Simulation summary

Task: estimate the PBEsol result for Si: the Si(001) surface with 2 Br and 1 H added, and 2 Si removed, structure f0d7d9.
Answer: total energy change from the initial state -2.47 eV

Q: What does PBEsol give for GaN: GaN with 1 Mg and 1 Zn added, and 2 Ga and 1 N removed, structure 1935e1?
A: The total energy change from the initial state is -1.06 eV.

Q: What does PBEsol give for Ge: the Ge(001) surface with 3 P and 3 H added, structure 03e4b9?
A: The total energy change from the initial state is 0.23 eV.

Q: What does PBEsol give for Al2O3: α-Al2O3 with 1 N added and 3 O removed, in charge state +1, structure 5cd89a?
A: The total energy change from the initial state is -0.37 eV.

Q: What does PBEsol give for SiC: 4H-SiC with 3 C added, in charge state +1, structure 598f6d?
A: The total energy change from the initial state is -1.62 eV.

Q: What does r2SCAN meta-GGA give for Cu: the Cu(111) surface with 2 C and 3 O added, structure 5b64f4?
A: The total energy change from the initial state is -0.81 eV.

Q: What does PBEsol give for HfO2: the (−111) surface of monoclinic HfO2 with 1 C, 2 F and 3 H added, structure 9307b4?
A: The total energy change from the initial state is -1.41 eV.

Q: What does PBEsol give for SiO2: α-quartz with 2 H added, structure e60bbc?
A: The total energy change from the initial state is -0.89 eV.